DFT results

vdW-DF-cx run on La2Rh2B2CN (P4mm), 1 + 1 superlattice finished: formation energy per atom = -0.91 eV/atom
MACE-MPA-0 (machine-learned potential) run on Sr2Sb2O4BrCl (#6), 1/1 superlattice finished: volume = 22.3 A^3/atom
r2SCAN+D3(BJ) run on ZrI2Cl (#40) finished: cell length a = 6.338 Å, lattice parameter b = 7.284 Å, c = 12.38 Å, density ρ = 4.422 g/cm³, average nearest-neighbor distance = 2.735 Å, mean interatomic distance between zirconium and its 8 nearest neighbouring atoms = 2.884 Å
HSE06 run on NpO2F2, sheet finished: EA = 6.07 eV
PET-OMat-S (machine-learned potential) run on Sr4RhAu (Pmmn), 2 + 2 superlattice finished: formation energy per atom = -0.35 eV/atom
SevenNet-0 (machine-learned potential) run on CrW3 (Immm) finished: Debye temperature from elastic constants = 219.7 K
MACE-MPA-0 (machine-learned potential) run on Cr2Mn3In (#123) finished: bulk modulus = 108 GPa
LAK run on InGaSSe2, sheet (remark: doubtful) finished: EA = 3.71 eV
PBEsol run on In2BrCl (#59), 4/4 superlattice finished: density ρ = 4.394 g/cm³, average nearest-neighbor distance = 3.151 Å, cell length a = 4.490 Å, lattice parameter b = 6.413 Å, c = 18.11 Å, mean interatomic distance between bromine and its 6 nearest neighbouring atoms = 3.236 Å
r2SCAN run on Ir2SnGe (#187), 1/1 superlattice finished: volume = 17.9 A^3/atom
r2SCAN run on Hf2GaC (#166) finished: DOS within ~0.4 eV of E_F = 0.267 states/eV per atom
AM05 run on Zr2CuAs2 (#194) finished: DOS within ~0.4 eV of E_F = 0.523 states/eV per atom
HSE06+D3 run on BSe, two-dimensional crystal, bilayer, 180° twist, Se on top of Se finished: calculated minimum direct energy gap = 4.060 eV, interlayer binding energy of the bilayer = 0.171 J m⁻²
r2SCAN+D3(BJ) run on GeP, sheet, two layers, parallel, P over P finished: EA = 4.54 eV
r2SCAN run on LaYNi2Au (#51), 2/2 superlattice finished: density ρ = 8.919 g/cm³, average nearest-neighbor distance = 2.638 Å, cell length a = 3.857 Å, lattice parameter b = 3.766 Å, c = 13.90 Å, mean interatomic distance between lanthanum and its 10 nearest neighbouring atoms = 3.087 Å
HSE06 run on LaAgPb (P63mc) finished: calculated band gap E_g = 0.00 eV
MACE-MPA-0 (machine-learned potential) run on MoWIr2Co4 (Amm2), 1 + 1 superlattice finished: arithmetic mean of the Voigt and Reuss shear moduli = 145.6 GPa, Hill-averaged Young's modulus = 373.6 GPa, highest phonon frequency at q = 0 for the cell used in the calculation = 233.8 cm-1, Poisson's ratio (Voigt–Reuss–Hill average) = 0.283, isotropic aggregate V_P = 5.731 km s⁻¹, polycrystalline shear wave velocity = 3.153 km s⁻¹
PBEsol run on ReGaSi (#129) finished: formation energy per atom = -0.37 eV/atom
TM run on HfZrB (#10), 1/1 superlattice finished: DOS within ~0.4 eV of E_F = 0.614 states/eV per atom
PBEsol run on Fe3AlSiGe (#123), 1/1 superlattice finished: formation energy per atom = -0.38 eV/atom
r2SCAN run on TaNb2WGa2 (#99), 2/2 superlattice finished: density ρ = 11.45 g/cm³, average nearest-neighbor distance = 2.794 Å, cell length a = 3.394 Å, c = 17.38 Å, mean interatomic distance between tantalum and its 10 nearest neighbouring atoms = 2.842 Å, mean interatomic distance between tungsten and its 10 nearest neighbouring atoms = 2.797 Å
PBEsol run on Pb3SnSeSTe2 (Pm), 2 + 2 superlattice finished: formation energy per atom = -0.41 eV/atom
HSE06+D3 run on In2H2SeS (#1), 1/1 superlattice finished: density ρ = 3.970 g/cm³, average nearest-neighbor distance = 1.969 Å, cell length a = 3.953 Å, lattice parameter b = 3.953 Å, c = 10.60 Å, mean interatomic distance between selenium and its 3 nearest neighbouring atoms = 2.622 Å
LDA run on tetragonal NbRu (remark: doubtful: it includes the strain energy of another functional's geometry) finished: formation energy per atom = -0.16 eV/atom